PBEsol predicts that Be2Mg5ZnS8 [C2] has a volume of 19.7 Å³ per atom.